compound	symmetry	case	functional	remark	formation energy [eV]
Hf2TiGeO8	P2	neutral Hf vacancy (site 2 of 2), 36-atom cell, from the pure elements	r2SCAN+D3(BJ)-ATM	doubtful: it includes the strain energy of another functional's geometry	16.5
Sc$_{5}$Al$_{3}$N$_{8}$	P4mm	$\mathrm{O_{i}}^{0}$, vs. pure elements, 32 atoms/cell	SevenNet-l3i5 (machine-learned potential)	-	-0.2
Mg$_{5}$PtZn$_{4}$	P4/mmm	$\mathrm{V_{Zn}}^{0}$ (8-fold site), vs. pure elements, 40 atoms/cell	r2SCAN+SOC	doubtful: it includes the strain energy of another functional's geometry	0.4
MgLa$_{2}$Y	I$\bar{4}$m2	$\mathrm{Mg_{La}}^{0}$ (site 2 of 2), vs. pure elements, 36 atoms/cell	HSE06	doubtful: it includes the strain energy of another functional's geometry	-0.1
HfPt$_{6}$Ga	P4/mmm	$\mathrm{V_{Pt}}^{0}$ (next to 4 Ga and 8 Pt), vs. pure elements, 32 atoms/cell	rMS-RPBEl	doubtful: it includes the strain energy of another functional's geometry	1.6
SrLa3Rh8	R3m	neutral La vacancy (next to 1 La, 12 Rh and 3 Sr), 36-atom cell, from the pure elements	r2SCAN+SOC	doubtful: it includes the strain energy of another functional's geometry	2.9
InGa$_{3}$Al$_{2}$P$_{6}$	Pmm2	$\mathrm{Ga_{P}}^{0}$ (site 1 of 6), vs. pure elements, 24 atoms/cell	PBEsol	-	2.5
Zn$_{7}$Al	C2/m	$\mathrm{V_{Zn}}^{0}$ (next to 4 Al and 8 Zn), aluminum-rich, 32 atoms/cell	BLYP	doubtful	0.1
Sr3Pt7Zn2	C2/m	neutral Zn interstitial, 48-atom cell, from the pure elements	PET-MAD-S 1.6 (machine-learned potential)	-	2.9
YScRhPt	P4mm	$\mathrm{Sc_{Y}}^{0}$, vs. pure elements, 32 atoms/cell	HSE06	doubtful: it includes the strain energy of another functional's geometry	-0.2
double perovskite Ca$_{2}$OsInO$_{6}$	-	$\mathrm{V_{Ca}}^{0}$, vs. pure elements, 40 atoms/cell	HSE06	not the ground state; doubtful: it includes the strain energy of another functional's geometry	7.8
ZrTiZn$_{4}$	F$\bar{4}$3m	$\mathrm{V_{Zr}}^{0}$, vs. pure elements, 24 atoms/cell	r2SCAN+D3(BJ)	-	3.2
Y$_{4}$Bi$_{3}$	I$\bar{4}$3d	$\mathrm{V_{Y}}^{0}$, yttrium-rich, 28 atoms/cell	PBEsol	-	1.2
cubic perovskite ScRh$_{3}$B	-	$\mathrm{V_{B}}^{0}$, vs. pure elements, 35 atoms/cell	PET-OMat-S (machine-learned potential)	-	0.9
BaSrHgSn	F$\bar{4}$3m	$\mathrm{V_{Hg}}^{0}$, vs. pure elements, 32 atoms/cell	PBEsol	-	0.8
CdHg$_{3}$S$_{2}$Te$_{2}$	Amm2	$\mathrm{S_{Te}}^{0}$ (next to 4 Hg), vs. pure elements, 32 atoms/cell	PBEsol	-	-0.1